G0W0@ωB97X-D3(BJ)//ωB97X-D3(BJ) gives gaseous Hf(vinyl)(OMe)3 (name: trimethoxo(vinyl)hafnium) (remark: not checked against measurements) a BE of occupied level 13 (levels counted from the highest, degeneracies grouped) of 23.2 eV and a BE of occupied level 14 (levels counted from the highest, degeneracies grouped) of 30.1 eV.

r2SCAN+rVV10 gives layered hexagonal (held flat) AlN with Mg on 16.7% of the cation sites and Si on 16.7% of the cation sites (clamped to the wurtzite phase's (0001) plane at +3% biaxial strain, one quasi-random Al32Mg8Si8N48 cell) an effective coordination number of Al of 4.1, an average bond length lav of Al of 1.895 Å, an effective coordination number of Mg of 4.6, an average bond length lav of Mg of 2.021 Å, an effective coordination number of Si of 3.8 and an average bond length lav of Si of 1.777 Å.